Computed values

crystal & space group & case & method & result \\
\hline
CaY5Se6 & C2/m & - & DFT-PBEsol & mean atomic volume 23.2 Å³/atom \\
B$_{5}$P$_{2}$AsSb$_{2}$ (11$\bar{2}$0) surface & R3m & d$_{slab}$ = 3.4 Å & DFT (r2SCAN) & EA 4.05 eV \\
Ca$_{2}$Ta$_{3}$NbRu$_{6}$ & I4mm & - & AM05 & computed band gap E$_{g}$ 0.00 eV \\
WMoPt$_{4}$ & - & film, in (110) orientation,, thickness of about 8 Å, with substitution of the outermost Mo by V & hybrid DFT (HSE06) & N(E) within ~0.2 eV of E$_{F}$ 0.567 states/eV per atom \\